First-principles data

InGa$_{3}$S$_{2}$Se$_{4}$ (P1, #1) by r2SCAN meta-GGA => m$_{e}$* 0.19 m₀
Ag2TeI6 (R-3) by TM => m$_{e}$* 1.38 m₀
TlInRuH$_{6}$ (P312, #149) by mTASK => m$_{e}$* 0.58 m₀
LiBaOH (P4/nmm) by HSE06 hybrid DFT => m$_{e}$* 0.47 m₀
Tl$_{2}$FBr (R$\bar{3}$m, #166) by DFT-LDA => m$_{e}$* 0.30 m₀
LiTaOsSi (F$\bar{4}$3m, #216) by WC => m$_{e}$* 0.33 m₀
CsBiS$_{2}$ (R3m, #160) by r2SCAN meta-GGA => m$_{e}$* 0.26 m₀
Sb$_{3}$ScSe$_{2}$S$_{2}$Te$_{2}$ (Cm, #8) by rVV10 => m$_{e}$* 0.22 m₀
CsRbIn$_{2}$Br$_{6}$ (Cm, #8) by MS0 => m$_{e}$* 1.37 m₀
LuSbBr$_{6}$ (C2, #5) by PBEsol+D3(BJ) => m$_{e}$* 0.79 m₀
Pb$_{3}$SSe$_{2}$ (C2/c, #15) by r2SCAN meta-GGA (remark: doubtful) => m$_{e}$* 0.16 m₀
Ga$_{4}$PAs$_{2}$Sb (Pmm2, #25) by r2SCAN meta-GGA => m$_{e}$* 0.06 m₀